Simulation summary

Calculations on a Pt-site vacancy (VPt) in trigonal Al₃Pt₂ (#164) with r2SCAN (remark: this method missed its lab check on diffusion in compounds) yield an activation energy for migration within the ab plane of 2.64 eV and a sum of defect formation energy and basal-plane migration barrier, stoichiometric crystal at 300 °C of 4.28 eV. With ωB97M-V//ωB97X-D3(BJ), we obtain for Si₅H₁₂⁻(g) → Si(SiH₃)₃(g) + SiH₃⁻(g) (remark: not checked against measurements) an E_diss at 0 K of 1.93 eV.